We ran BLYP on SrMgVO4 (I4mm) and found that its DOS near EF (about ±0.2 eV) is 0.324 states/eV per atom, its spin polarization P close to the Fermi level is 84.45 % and its maximum local spin moment is 0.784 μB.

We ran revTPSS on In3Ag7 (C2) and found that its DOS near EF (about ±0.2 eV) is 0.241 states/eV per atom.

We ran PBE on Al3Cu (C2/m) and found that its DOS near EF (about ±0.2 eV) is 0.346 states/eV per atom.

When MnVTa2 (P2/m) is calculated with PBE, the DOS near EF (about ±0.2 eV) is 0.999 states/eV per atom, the mean magnitude of the group velocity on the Fermi surface is 3.707 10⁵ m/s, the polycrystalline shear modulus in the Voigt-Reuss-Hill approximation is 74.23 GPa, the E_VRH is 198.3 GPa, the ν_VRH is 0.336 and the longitudinal sound speed in the polycrystalline material is 4.863 km s⁻¹.